Al2 Ga3 N1 P4(0 1 0) [Cm], slab thickness = 7.5 Å; DFT (r2SCAN); electron affinity: 3.93 eV
MgHg3S3Se [R3m], (11-20) surface, 10.4 Å film; DFT (PBEsol); electron affinity: 4.73 eV
Cl5 Cs2 Ir1 O1(0 0 1) [Cmcm], slab thickness = 4.3 Å; DFT (PBEsol); electron affinity: 5.22 eV
ordered SnS0.25Se1.75 [Cm], two-dimensional structure, 1 ML; rVV10 (remark: doubtful); electron affinity: 5.47 eV
K4CdBi2 [R-3m], (11-20) surface, 6.1 Å film; DFT (r2SCAN); electron affinity: 1.81 eV
trirutile-type nickel antimonate(1 0 0), slab thickness = 7.0 Å; hybrid DFT (HSE06); electron affinity: 5.97 eV
Ag1 Bi1 Sr2(1 1 0) [Fm-3m], slab thickness = 11.2 Å; hybrid DFT (HSE06); electron affinity: 2.77 eV
diindium pentatelluride [C2/m], two-dimensional structure, 4-layer-thick film; r2SCAN+D3(BJ)-ATM; electron affinity: 4.10 eV
ordered AlP0.8Sb0.2(1 0 0) [I-4], slab thickness = 4.4 Å; HISS+SOC; electron affinity: 4.85 eV
palladium(II) selenide(1 0 1) [P42/mmc], slab thickness = 6.3 Å; DFT (r2SCAN); electron affinity: 4.87 eV
Cs4 O4 Rh1(0 1 0) [C2/m], slab thickness = 6.6 Å; AM05; electron affinity: 0.45 eV
I2 N2 S1 [P21/c], two-dimensional structure, 1 ML; HSE06+D3(BJ); electron affinity: 3.44 eV